{"formula": "orthorhombic TlInCuCl2Br2", "sg": "Cmmm", "xc": "SG4", "remark": "doubtful: the average over energy may be far from the value at the Fermi level itself, and can even change the other way", "density of states within about 0.4 eV of the Fermi level [states/eV per atom]": 0.447}
{"formula": "trigonal VHf3S4Te4", "sg": "P3m1", "case": "+1.2% shear strain between [11-20] and [0001]", "xc": "LDA", "density of states within about 0.4 eV of the Fermi level [states/eV per atom]": 0.424, "spin polarisation near the Fermi level [%]": 29.91, "largest spin moment on one atom [μB]": 1.383}
{"formula": "Ti4CO2N", "sg": "P4/mmm", "xc": "mTASK", "density of states within about 0.4 eV of the Fermi level [states/eV per atom]": 0.456}
{"formula": "monoclinic TaMo2O8", "sg": "C2/m", "xc": "PBEsol", "density of states within about 0.4 eV of the Fermi level [states/eV per atom]": 0.236}
{"formula": "rhombohedral Ba2SrRu3O9", "sg": "R-3m", "case": "at 1.5 GPa", "xc": "LDA", "density of states within about 0.4 eV of the Fermi level [states/eV per atom]": 0.593}
{"formula": "orthorhombic neptunium diantimonide", "sg": "Cmce", "observed": "ordered moment = 1.9 μB (LaSb2 type, for Np)", "xc": "HSE06", "density of states within about 0.4 eV of the Fermi level [states/eV per atom]": 0.326, "spin polarisation near the Fermi level [%]": 26.19, "largest spin moment on one atom [μB]": 3.692}
{"formula": "RbK2P", "sg": "Pm-3m", "xc": "r2SCAN+SOC", "density of states within about 0.4 eV of the Fermi level [states/eV per atom]": 0.447}
{"formula": "tetragonal Ti4CoNi3Ge4", "sg": "I-42m", "xc": "PBEsol", "density of states within about 0.4 eV of the Fermi level [states/eV per atom]": 0.623}